First-principles data

Compound, Functional, Remark, Result
interstitial O in amorphous In-Ga-Zn-O with an In:Ga:Zn atomic ratio of 10:1:1, HSE06 (relaxed in HSE06), "a learned potential made the glass; not checked against measurements, and a related check on crystals missed", standard deviation of the (0/-2) charge transition level over sites 0.19 eV; intersite standard deviation of the height of the (0/-2) level above the top of the valence band 0.17 eV
interstitial hydrogen in amorphous indium titanium oxide (In:Ti = 5:1), DD-PBE0, "a learned potential made the glass; not checked against measurements; single trapped electrons weren't searched, and may be lower in hybrids", intersite standard deviation of the (+1/-1) level position (hydride centres only in the -1 state) 0.16 eV
"O-site vacancy in amorphous quaternary In–W–Zn–O, In:W:Zn = 3:1:2", HSE06 (relaxed in HSE06), "a learned potential made the glass; not checked against measurements; the RPA puts such levels lower in energy; single trapped electrons weren't searched, and may be lower in hybrids; some of its traps are shallow in r2SCAN, and may ionise in a larger cell; at some sites another trap is over 1 eV lower", "standard deviation of the (+2/0) charge transition level over sites 0.37 eV; standard deviation of the (+2/0) charge transition level over sites, after any downhill hop in each charge state 0.27 eV"
an O vacancy holding one H in amorphous In-Sn oxide (In:Sn = 9:1), HSE06, "a learned potential made the glass; not checked against measurements; the RPA puts such levels lower in energy; some of its traps are shallow in r2SCAN, and may ionise in a larger cell; leaves out sites that trap nothing; at some sites another trap is over 1 eV lower", "standard deviation of the (+1/-1) charge transition level over sites 0.46 eV; standard deviation of the (+1/-1) charge transition level over sites, after any downhill hop in each charge state 0.51 eV"